First-principles data

Rh4Co (I4/m) | SevenNet-0 (machine-learned potential) | volume 13.6 Å³ per atom
Ge2Si2C (Cm) | MACE-MPA-0 (machine-learned potential) | volume 16.7 Å³ per atom
MgZn3Ag2F10 (Cm) | LDA | volume 12.2 Å³ per atom
RhCo (P4/mmm) | PBEsol | volume 12.0 Å³ per atom